Within DFT (r2SCAN), Zr3NiPtCuAl3 [P-6, No. 174] is found to have an E_f of -0.78 eV atom⁻¹.

Within r2SCAN+rVV10, Nb2PtSe2S4 [C2/m] is found to have an E_f of -0.92 eV atom⁻¹.

Ca5LaTe6 [C2/m, No. 12] was studied in r2SCAN+rVV10, where its E_f equals -1.88 eV atom⁻¹.

NaMnPaN3 [C2/m, No. 12] was studied in DFT (r2SCAN), where its E_f equals -1.09 eV atom⁻¹.

Within DFT (r2SCAN), YMn6Ge6 [Immm, No. 71] is found to have an E_f of -0.27 eV atom⁻¹.

Within DFT (r2SCAN), ZrCo4Ge6 [I-42m, No. 121] is found to have an E_f of -0.18 eV atom⁻¹.

BiMg2MnO6 [R3, No. 146] was studied in r2SCAN+U, where its E_f equals -2.07 eV atom⁻¹.

Mg2Cu3Ga [P6_3/mmc, No. 194] was studied in DFT (r2SCAN), where its E_f equals -0.24 eV atom⁻¹.

Fe3(O2)4(PO4)2 [C2/m, No. 12] was studied in r2SCAN+U, where its E_f equals -1.29 eV atom⁻¹.

Within DFT (r2SCAN), ScGe2 [Cmcm, No. 63] is found to have an E_f of -0.57 eV atom⁻¹.

Within DFT (r2SCAN), CuTi4N2S [P-6m2, No. 187] is found to have an E_f of -1.35 eV atom⁻¹.

BaTh(PO4)2 [C2] was studied in DFT (r2SCAN), where its E_f equals -3.20 eV atom⁻¹.